Computed values

Calculations on BiGaS3 (P21/m) (on the lattice of BiInS3) with AM05 yield a calculated energy gap of 0.79 eV.

Calculations on CdZn₄SSe₄ (#160) with GGA-PBE yield an a-axis length of 4.071 Å, a c-axis length of 50.27 Å, a theoretical density of 4.985 g/cm³, a mean nearest-neighbour (NN) spacing of 2.465 Å, a shortest center-to-vertex distance in the S coordination polyhedron of 2.357 Å and a d_max from S to its first coordination shell of 2.448 Å.

With GGA-PBEsol, we obtain for NbMoN₂ (#44) (-1.5% biaxial strain in the (001) plane) an average volume per atom of 10.1 Å³ per atom.

With r2SCANh, we obtain for SnSiO4 (Cmmm) (-3% biaxial strain in the (001) plane, other dimensions held) a calculated energy gap of 4.69 eV.

With WC, we obtain for HfSiC2 (P63mc) an electron effective mass m* of 0.30 mₑ.

With r²SCAN, we obtain for PbZnHgTe₃ (#44) an average volume per atom of 36.6 Å³ per atom.

With rigid-ion Morse (force field), we obtain for Ca2SnTiO6 (P4/mmm) (remark: without LO-TO splitting) a highest Γ-point phonon frequency of 836 cm^-1.

Calculations on Li₂Mn₃VO₈ (#12) with GGA-PBE yield an average of the 6 shortest interatomic distances from the V site of 1.980 Å.